First-principles data

| Compound | System | Method | Remark | Shortest bond length O-Hf [Å] | Longest bond length O-Hf [Å] | Bond length O-S (to the adsorbate) [Å] | Hydrogen-bond length from H to its acceptor (accepted from O) [Å] |
|---|---|---|---|---|---|---|---|
| amorphous HfO2 with 6.7 OH per nm² | surface O atom (bonded to 2 Hf, and to S of the adsorbate; accepting an H bond from O; 2.1 Å below the adsorbate-free surface's top heavy atom) beside adsorbed atomic S, coverage 0.84 per nm² | r2SCAN+rVV10 | one small patch, and a learned potential made the glass; a bond of the surface opens | 2.17 | 2.25 | 1.74 | 1.88 |